Computed values

1. Ti_Mg + V_Mg co-doped rocksalt MgO (2 and 2 per 16 f.u.), lowest arrangement found, stress-free, space group C2/m, pseudocubic axes a ≤ b ≤ c: LDA (remark: the same calculation in r2SCAN+rVV10 missed its lab check) soft-mode frequency along a 223 cm-1, soft-mode frequency along b 255 cm-1, soft-mode frequency along c 223 cm-1, soft-mode share of the ionic permittivity along a 0.30, soft-mode share of the ionic permittivity along b 0.36, soft-mode share of the ionic permittivity along c 0.11
2. RP Sr4Zr3O10, (001) film at 0% biaxial strain, space group P21/c, the ideal Ruddlesden-Popper cell's axes a ≤ b: GGA-PBEsol (remark: the same calculation in r2SCAN+rVV10 missed its lab check; the Ruddlesden-Popper cell can't hold tilts that may lower it; r2SCAN+rVV10 missed a lab check of how strain shifts anatase's soft mode) soft-mode frequency along a 119 cm-1, soft-mode frequency along b 119 cm-1, soft-mode frequency along c 148 cm-1, soft-mode share of the ionic permittivity along a 0.13, soft-mode share of the ionic permittivity along b 0.13, soft-mode share of the ionic permittivity along c 0.21
3. perovskite cell of 8 BaZrO3 units with 1 of its zirconium atoms replaced by silicon, stress-free, space group P1, pseudocubic axes a ≤ b ≤ c: LDA (remark: the same calculation in r2SCAN+rVV10 missed its lab check; functionals disagree on how polar it is) soft-mode frequency along a 38 cm-1, soft-mode frequency along b 31 cm-1, soft-mode frequency along c 30 cm-1, soft-mode share of the ionic permittivity along a 0.28, soft-mode share of the ionic permittivity along b 0.74, soft-mode share of the ionic permittivity along c 0.73
4. (111)-stacked superlattice of MgO and ZnO, both in the sodium chloride structure, 2 and 2 cation planes in turn, stress-free, space group R-3m, pseudocubic axes a ≤ b ≤ c: GGA-PBEsol (remark: the same calculation in r2SCAN+rVV10 missed its lab check) soft-mode frequency along a 225 cm-1, soft-mode frequency along b 225 cm-1, soft-mode frequency along c 225 cm-1, soft-mode share of the ionic permittivity along a 0.30, soft-mode share of the ionic permittivity along b 0.30, soft-mode share of the ionic permittivity along c 0.30